When electrons in CsTmS2 (space group R-3m) is calculated with DFT-HSE06, the Seebeck coefficient α for a doping density of 1e+18/cm³ at room temperature is -505 uV/K, the Seebeck coefficient α for a doping density of 1e+19/cm³ at room temperature is -309 uV/K, the Seebeck coefficient α for a doping density of 1e+20/cm³ at room temperature is -132 uV/K and the Seebeck coefficient α for a doping density of 1e+21/cm³ at room temperature is -34 uV/K. When holes in BaO (space group P63/mmc) is calculated with HSE06 + SOC, the Seebeck coefficient α for a doping density of 1e+18/cm³ at room temperature is 653 uV/K, the Seebeck coefficient α for a doping density of 1e+19/cm³ at room temperature is 456 uV/K, the Seebeck coefficient α for a doping density of 1e+20/cm³ at room temperature is 264 uV/K and the Seebeck coefficient α for a doping density of 1e+21/cm³ at room temperature is 105 uV/K. When hole-type charge carriers in Ca2BiO2(AsO4) (space group Cmc21) is calculated with HSE06 + SOC (remark: The holes are so heavy that they may hop rather than move in bands, which the calculation assumes), the Seebeck coefficient α for a doping density of 1e+18/cm³ at room temperature is 738 uV/K, the Seebeck coefficient α for a doping density of 1e+19/cm³ at room temperature is 540 uV/K, the Seebeck coefficient α for a doping density of 1e+20/cm³ at room temperature is 342 uV/K and the Seebeck coefficient α for a doping density of 1e+21/cm³ at room temperature is 154 uV/K. We ran r2SCAN + SOC on electron transport in In3GaN4 (space group Cm) (remark: The undoped crystal's own electrons and holes change the coefficient by 10 μV/K or more up to 10¹⁸ per cm³ at 600 K and up to 10¹⁸ at 900 K, and the second set's often at heavier doping and lower temperature too. Those values hang on the gap, and on giving electrons and holes the same relaxation time. r2SCAN usually makes a gap too narrow. HSE06 gives these bands a gap of 1.02 eV) and found that its Seebeck coefficient α for a doping density of 1e+18/cm³ at room temperature is -142 uV/K and its Seebeck coefficient α for a doping density of 1e+19/cm³ at room temperature is -48 uV/K. When hole-type charge carriers in antimony(V) fluoride (space group C2/c) is calculated with r2SCAN + SOC (remark: The holes are so heavy that they may hop rather than move in bands, which the calculation assumes), the Seebeck coefficient α for a doping density of 1e+18/cm³ at room temperature is 828 uV/K, the Seebeck coefficient α for a doping density of 1e+19/cm³ at room temperature is 630 uV/K, the Seebeck coefficient α for a doping density of 1e+20/cm³ at room temperature is 432 uV/K and the Seebeck coefficient α for a doping density of 1e+21/cm³ at room temperature is 232 uV/K. When hole-type charge carriers in CrB-type tantalum monoboride is calculated with r2SCAN + SOC (remark: The undoped crystal's own electrons and holes change the coefficient by 10 μV/K or more up to 10²¹ per cm³ at 300 K, up to 10²¹ at 600 K and up to 10²¹ at 900 K, and the second set's often at heavier doping and lower temperature too. Those values, of which some even have their sign reversed, hang on the overlap, and on giving electrons and holes the same relaxation time. r2SCAN can close a real gap. HSE06 gives these bands no gap), the Seebeck coefficient α for a doping density of 1e+18/cm³ at room temperature is -13 uV/K, the Seebeck coefficient α for a doping density of 1e+19/cm³ at room temperature is -13 uV/K, the Seebeck coefficient α for a doping density of 1e+20/cm³ at room temperature is -13 uV/K and the Seebeck coefficient α for a doping density of 1e+21/cm³ at room temperature is -15 uV/K. When electron transport in Dion–Jacobson layered perovskite CsSr2Nb3O10 is calculated with r2SCAN + SOC, the Seebeck coefficient α for a doping density of 1e+18/cm³ at room temperature is -433 uV/K, the Seebeck coefficient α for a doping density of 1e+19/cm³ at room temperature is -235 uV/K and the Seebeck coefficient α for a doping density of 1e+20/cm³ at room temperature is -58 uV/K. When hole-type charge carriers in calcite-type gallium orthoborate is calculated with HSE06 + SOC, the Seebeck coefficient α for a doping density of 1e+18/cm³ at room temperature is 791 uV/K, the Seebeck coefficient α for a doping density of 1e+19/cm³ at room temperature is 592 uV/K, the Seebeck coefficient α for a doping density of 1e+20/cm³ at room temperature is 396 uV/K and the Seebeck coefficient α for a doping density of 1e+21/cm³ at room temperature is 210 uV/K. We ran HSE06 + SOC on hole-type charge carriers in lithium lanthanum polyphosphate (space group C2/c) (remark: The holes are so heavy that they may hop rather than move in bands, which the calculation assumes) and found that its Seebeck coefficient α for a doping density of 1e+18/cm³ at room temperature is 820 uV/K, its Seebeck coefficient α for a doping density of 1e+19/cm³ at room temperature is 622 uV/K, its Seebeck coefficient α for a doping density of 1e+20/cm³ at room temperature is 424 uV/K and its Seebeck coefficient α for a doping density of 1e+21/cm³ at room temperature is 225 uV/K. When hole-type charge carriers in Ba2TeSe (space group Pmmn) is calculated with HSE06 + SOC, the Seebeck coefficient α for a doping density of 1e+18/cm³ at room temperature is 449 uV/K, the Seebeck coefficient α for a doping density of 1e+19/cm³ at room temperature is 263 uV/K, the Seebeck coefficient α for a doping density of 1e+20/cm³ at room temperature is 133 uV/K and the Seebeck coefficient α for a doping density of 1e+21/cm³ at room temperature is 41 uV/K. We ran HSE06 + SOC on hole-type charge carriers in CaPd2F6 (space group C2/c) and found that its Seebeck coefficient α for a doping density of 1e+18/cm³ at room temperature is 659 uV/K, its Seebeck coefficient α for a doping density of 1e+19/cm³ at room temperature is 460 uV/K, its Seebeck coefficient α for a doping density of 1e+20/cm³ at room temperature is 262 uV/K and its Seebeck coefficient α for a doping density of 1e+21/cm³ at room temperature is 76 uV/K. When hole-type charge carriers in iridium(III) fluoride (space group R-3c) is calculated with HSE06 + SOC, the Seebeck coefficient α for a doping density of 1e+18/cm³ at room temperature is 669 uV/K, the Seebeck coefficient α for a doping density of 1e+19/cm³ at room temperature is 471 uV/K, the Seebeck coefficient α for a doping density of 1e+20/cm³ at room temperature is 281 uV/K and the Seebeck coefficient α for a doping density of 1e+21/cm³ at room temperature is 138 uV/K. When hole-type charge carriers in LiAsF6·3H2O (space group P63mc) is calculated with HSE06 + SOC, the Seebeck coefficient α for a doping density of 1e+18/cm³ at room temperature is 708 uV/K, the Seebeck coefficient α for a doping density of 1e+19/cm³ at room temperature is 509 uV/K, the Seebeck coefficient α for a doping density of 1e+20/cm³ at room temperature is 309 uV/K and the Seebeck coefficient α for a doping density of 1e+21/cm³ at room temperature is 97 uV/K. We ran HSE06 + SOC on electrons in ZrSi2O6 (space group C2/c) (remark: The electrons are so heavy that they may hop rather than move in bands, which the calculation assumes) and found that its Seebeck coefficient α for a doping density of 1e+18/cm³ at room temperature is -774 uV/K, its Seebeck coefficient α for a doping density of 1e+19/cm³ at room temperature is -576 uV/K, its Seebeck coefficient α for a doping density of 1e+20/cm³ at room temperature is -377 uV/K and its Seebeck coefficient α for a doping density of 1e+21/cm³ at room temperature is -178 uV/K. When electrons in Y2MgGe2 (space group P4/mbm) is calculated with r2SCAN + SOC (remark: The undoped crystal's own electrons and holes change the coefficient by 10 μV/K or more up to 10²¹ per cm³ at 300 K, up to 10²¹ at 600 K and up to 10²¹ at 900 K, and the second set's often at heavier doping and lower temperature too. Those values, of which some even have their sign reversed, hang on the overlap, and on giving electrons and holes the same relaxation time. r2SCAN can close a real gap. HSE06 gives these bands no gap), the Seebeck coefficient α for a doping density of 1e+18/cm³ at room temperature is 2 uV/K, the Seebeck coefficient α for a doping density of 1e+19/cm³ at room temperature is 2 uV/K, the Seebeck coefficient α for a doping density of 1e+20/cm³ at room temperature is 2 uV/K and the Seebeck coefficient α for a doping density of 1e+21/cm³ at room temperature is 3 uV/K. When electron transport in Ba3Al3P5 (space group R-3c) is calculated with r2SCAN + SOC, the Seebeck coefficient α for a doping density of 1e+18/cm³ at room temperature is -612 uV/K, the Seebeck coefficient α for a doping density of 1e+19/cm³ at room temperature is -414 uV/K, the Seebeck coefficient α for a doping density of 1e+20/cm³ at room temperature is -218 uV/K and the Seebeck coefficient α for a doping density of 1e+21/cm³ at room temperature is -41 uV/K. When electron transport in huntite-type yttrium gallium borate is calculated with r2SCAN + SOC, the Seebeck coefficient α for a doping density of 1e+18/cm³ at room temperature is -434 uV/K, the Seebeck coefficient α for a doping density of 1e+19/cm³ at room temperature is -244 uV/K, the Seebeck coefficient α for a doping density of 1e+20/cm³ at room temperature is -120 uV/K and the Seebeck coefficient α for a doping density of 1e+21/cm³ at room temperature is -50 uV/K. We ran DFT-HSE06 on holes in DySI (space group Pmmn) and found that its Seebeck coefficient α for a doping density of 1e+18/cm³ at room temperature is 576 uV/K, its Seebeck coefficient α for a doping density of 1e+19/cm³ at room temperature is 378 uV/K, its Seebeck coefficient α for a doping density of 1e+20/cm³ at room temperature is 192 uV/K and its Seebeck coefficient α for a doping density of 1e+21/cm³ at room temperature is 56 uV/K. When electrons in Ag2ZnSiS4 (space group Pmn21) is calculated with r2SCAN + SOC, the Seebeck coefficient α for a doping density of 1e+18/cm³ at room temperature is -307 uV/K, the Seebeck coefficient α for a doping density of 1e+19/cm³ at room temperature is -131 uV/K and the Seebeck coefficient α for a doping density of 1e+20/cm³ at room temperature is -35 uV/K. When holes in HoOF (space group R-3m) is calculated with DFT-HSE06, the Seebeck coefficient α for a doping density of 1e+18/cm³ at room temperature is 720 uV/K, the Seebeck coefficient α for a doping density of 1e+19/cm³ at room temperature is 522 uV/K, the Seebeck coefficient α for a doping density of 1e+20/cm³ at room temperature is 323 uV/K and the Seebeck coefficient α for a doping density of 1e+21/cm³ at room temperature is 128 uV/K. We ran HSE06 + SOC on hole-type charge carriers in Lu2MgGe2 (space group P4/mbm) and found that its Seebeck coefficient α for a doping density of 1e+18/cm³ at room temperature is 3 uV/K, its Seebeck coefficient α for a doping density of 1e+19/cm³ at room temperature is 3 uV/K, its Seebeck coefficient α for a doping density of 1e+20/cm³ at room temperature is 3 uV/K and its Seebeck coefficient α for a doping density of 1e+21/cm³ at room temperature is 2 uV/K. We ran r2SCAN + SOC on hole-type charge carriers in SrCa3Si2 (space group Pmc21) (remark: The undoped crystal's own electrons and holes change the coefficient by 10 μV/K or more up to 10¹⁸ per cm³ at 600 K and up to 10¹⁹ at 900 K, and the second set's often at heavier doping and lower temperature too. Those values, of which some even have their sign reversed, hang on the gap, and on giving electrons and holes the same relaxation time. r2SCAN usually makes a gap too narrow. HSE06 gives these bands a gap of 0.81 eV) and found that its Seebeck coefficient α for a doping density of 1e+18/cm³ at room temperature is 517 uV/K, its Seebeck coefficient α for a doping density of 1e+19/cm³ at room temperature is 321 uV/K, its Seebeck coefficient α for a doping density of 1e+20/cm³ at room temperature is 147 uV/K and its Seebeck coefficient α for a doping density of 1e+21/cm³ at room temperature is 50 uV/K. When hole-type charge carriers in Li5NbO5 (space group C2/c) is calculated with HSE06 + SOC, the Seebeck coefficient α for a doping density of 1e+18/cm³ at room temperature is 764 uV/K, the Seebeck coefficient α for a doping density of 1e+19/cm³ at room temperature is 566 uV/K, the Seebeck coefficient α for a doping density of 1e+20/cm³ at room temperature is 368 uV/K and the Seebeck coefficient α for a doping density of 1e+21/cm³ at room temperature is 173 uV/K. When electron transport in Cu2MgSiSe4 (space group I-42m) is calculated with HSE06 + SOC, the Seebeck coefficient α for a doping density of 1e+18/cm³ at room temperature is -271 uV/K, the Seebeck coefficient α for a doping density of 1e+19/cm³ at room temperature is -106 uV/K and the Seebeck coefficient α for a doping density of 1e+20/cm³ at room temperature is -28 uV/K. We ran HSE06 + SOC on electrons in RbAuCl4 (space group C2/c) (remark: The electrons are so heavy that they may hop rather than move in bands, which the calculation assumes) and found that its Seebeck coefficient α for a doping density of 1e+18/cm³ at room temperature is -768 uV/K, its Seebeck coefficient α for a doping density of 1e+19/cm³ at room temperature is -569 uV/K, its Seebeck coefficient α for a doping density of 1e+20/cm³ at room temperature is -371 uV/K and its Seebeck coefficient α for a doping density of 1e+21/cm³ at room temperature is -171 uV/K. When electron transport in hafnium(IV) selenide (space group R-3m) is calculated with HSE06 + SOC, the Seebeck coefficient α for a doping density of 1e+18/cm³ at room temperature is -528 uV/K, the Seebeck coefficient α for a doping density of 1e+19/cm³ at room temperature is -331 uV/K, the Seebeck coefficient α for a doping density of 1e+20/cm³ at room temperature is -150 uV/K and the Seebeck coefficient α for a doping density of 1e+21/cm³ at room temperature is -41 uV/K. When electrons in Mg4Se3S (space group R3m) is calculated with r2SCAN + SOC, the Seebeck coefficient α for a doping density of 1e+18/cm³ at room temperature is -308 uV/K, the Seebeck coefficient α for a doping density of 1e+19/cm³ at room temperature is -132 uV/K and the Seebeck coefficient α for a doping density of 1e+20/cm³ at room temperature is -36 uV/K. When electron transport in Al2SbAs (space group I-42d) is calculated with r2SCAN + SOC, the Seebeck coefficient α for a doping density of 1e+18/cm³ at room temperature is -477 uV/K, the Seebeck coefficient α for a doping density of 1e+19/cm³ at room temperature is -281 uV/K, the Seebeck coefficient α for a doping density of 1e+20/cm³ at room temperature is -112 uV/K and the Seebeck coefficient α for a doping density of 1e+21/cm³ at room temperature is -31 uV/K. We ran r2SCAN + SOC on electrons in B20 CoSi (space group P213) (remark: The undoped crystal's own electrons and holes change the coefficient by 10 μV/K or more up to 10²⁰ per cm³ at 300 K, up to 10²¹ at 600 K and up to 10²¹ at 900 K, and the second set's often at heavier doping and lower temperature too. Those values, of which some even have their sign reversed, hang on the overlap, and on giving electrons and holes the same relaxation time. HSE06 gives these bands no gap) and found that its Seebeck coefficient α for a doping density of 1e+18/cm³ at room temperature is 10 uV/K, its Seebeck coefficient α for a doping density of 1e+19/cm³ at room temperature is 9 uV/K, its Seebeck coefficient α for a doping density of 1e+20/cm³ at room temperature is -1 uV/K and its Seebeck coefficient α for a doping density of 1e+21/cm³ at room temperature is -44 uV/K. We ran HSE06 + SOC on hole-type charge carriers in MgZnS2 (space group Pmc21) and found that its Seebeck coefficient α for a doping density of 1e+18/cm³ at room temperature is 604 uV/K, its Seebeck coefficient α for a doping density of 1e+19/cm³ at room temperature is 408 uV/K, its Seebeck coefficient α for a doping density of 1e+20/cm³ at room temperature is 222 uV/K and its Seebeck coefficient α for a doping density of 1e+21/cm³ at room temperature is 90 uV/K. We ran r2SCAN + SOC on hole-type charge carriers in Ge3As2P (space group C2/m) (remark: The undoped crystal's own electrons and holes change the coefficient by 10 μV/K or more up to 10¹⁸ per cm³ at 600 K and up to 10¹⁹ at 900 K, and the second set's often at heavier doping and lower temperature too. Those values hang on the gap, and on giving electrons and holes the same relaxation time. r2SCAN usually makes a gap too narrow. HSE06 gives these bands a gap of 0.98 eV) and found that its Seebeck coefficient α for a doping density of 1e+18/cm³ at room temperature is 456 uV/K, its Seebeck coefficient α for a doping density of 1e+19/cm³ at room temperature is 263 uV/K, its Seebeck coefficient α for a doping density of 1e+20/cm³ at room temperature is 101 uV/K and its Seebeck coefficient α for a doping density of 1e+21/cm³ at room temperature is 15 uV/K. When electron transport in BaCl2·2H2O (space group P21/c) is calculated with r2SCAN + SOC, the Seebeck coefficient α for a doping density of 1e+18/cm³ at room temperature is -380 uV/K, the Seebeck coefficient α for a doping density of 1e+19/cm³ at room temperature is -192 uV/K and the Seebeck coefficient α for a doping density of 1e+20/cm³ at room temperature is -57 uV/K.